| Crystal | Case | Functional | Remark | E<sub>ads</sub> of the molecule (negative = bound) [eV] |
|---|---|---|---|---|
| a-HfO<sub>2</sub> with an OH site density of 6.7 sites/nm² | trichloro(cyclopentadienyl)hafnium adsorbed on a full inhibitor layer of aniline (bound by aniline + OH* → C6H6N* + H2O; 4.2 per nm²), less one molecule per cell,, 1.19 nm² surface unit cell | optB88-vdW//r²SCAN+rVV10 | not checked against measurements; one patch of a glass that a learned potential made | -0.95 |